DFT results

formula, symmetry, theory, E_f [eV atom⁻¹]
L12 Co3V, -, r2SCAN, -0.04
orthorhombic Cu2BaO4, Pnma, r²SCAN+U, -1.39